## monoclinic Al1 As5 Ga1 In4 P1 in Cm, No. 8
DFT-HSE06 results
remark: doubtful: it includes the strain energy of another functional's geometry
ΔE_mix vs. Cm In₄Ga₂PAs₅ and Cm In₄Al₂PAs₅: 0.335 meV/atom